Computed values

crystal	method	remark	result
glassy B11Co13Fe76	r2SCAN	a learned potential made the glass	mass per unit volume 7.620 g/cm³; CN_avg 12.5; average bond length d_avg 2.517 Å; formation energy E_f 0.0641 eV/atom
Zr0.85Hf0.15O2 glass	r²SCAN+rVV10	a learned potential made the glass	mass per unit volume 6.076 g/cm³; Young's modulus of elasticity 148 GPa; mean cation coordination number 6.54; average bond length d_avg 2.126 Å; formation energy E_f -3.68 eV/atom
B16Fe56P12Si16 glass	r2SCAN	a learned potential made the glass	mass per unit volume 6.340 g/cm³; CN_avg 10.8; average bond length d_avg 2.432 Å; formation energy E_f -0.0593 eV/atom
In2O3-SiO2 glass (42.5 mol% SiO2, balance In2O3)	r²SCAN+rVV10	a learned potential made the glass	mass per unit volume 5.755 g/cm³; Young's modulus of elasticity 98.3 GPa; mean cation coordination number 5.23; average bond length d_avg 2.048 Å; formation energy E_f -2.14 eV/atom
Al2O3-SiO2-BaO glass (25 mol% Al2O3 and 25 mol% BaO, balance SiO2)	r²SCAN+rVV10	a learned potential made the glass	mass per unit volume 3.277 g/cm³; Young's modulus of elasticity 72.2 GPa; mean cation coordination number 4.83; average bond length d_avg 2.078 Å; formation energy E_f -3.17 eV/atom
Zr0.57Al0.27Y0.16OxNy glass (N/(N+O) = 0.1)	r²SCAN+rVV10	a learned potential made the glass	mass per unit volume 5.079 g/cm³; Young's modulus of elasticity 146 GPa; mean cation coordination number 5.96; average bond length d_avg 2.112 Å; formation energy E_f -3.38 eV/atom
B2O3-SiO2-Li2O glass (41.3 mol% SiO2 and 10.3 mol% Li2O, balance B2O3)	r²SCAN+rVV10	a learned potential made the glass	mass per unit volume 2.014 g/cm³; Young's modulus of elasticity 36.3 GPa; mean cation coordination number 3.43; average bond length d_avg 1.540 Å; formation energy E_f -2.64 eV/atom
amorphous Si66Sr24B10 oxide	r²SCAN+rVV10	a learned potential made the glass	mass per unit volume 2.922 g/cm³; Young's modulus of elasticity 62.0 GPa; mean cation coordination number 4.60; average bond length d_avg 1.959 Å; formation energy E_f -3.04 eV/atom
TiO2-Nb2O5-Al2O3-Ta2O5 glass (23.3 mol% Nb2O5, 22.6 mol% Al2O3 and 4.5 mol% Ta2O5, balance TiO2)	r²SCAN+rVV10	a learned potential made the glass	mass per unit volume 4.302 g/cm³; Young's modulus of elasticity 107 GPa; mean cation coordination number 5.30; average bond length d_avg 1.912 Å; formation energy E_f -3.09 eV/atom
SiO2-P2O5-TiO2 glass (18.7 mol% TiO2 and 17 mol% P2O5, balance SiO2)	r²SCAN+rVV10	a learned potential made the glass	mass per unit volume 2.539 g/cm³; Young's modulus of elasticity 64.7 GPa; mean cation coordination number 4.17; average bond length d_avg 1.646 Å; formation energy E_f -2.79 eV/atom
glassy La27Nb18Ti55	r2SCAN	a learned potential made the glass	mass per unit volume 5.872 g/cm³; average bond length d_avg 3.141 Å; formation energy E_f 0.227 eV/atom
amorphous La72Y28 oxide	r²SCAN+rVV10	a learned potential made the glass	mass per unit volume 5.799 g/cm³; Young's modulus of elasticity 75.0 GPa; mean cation coordination number 6.00; average bond length d_avg 2.390 Å; formation energy E_f -3.68 eV/atom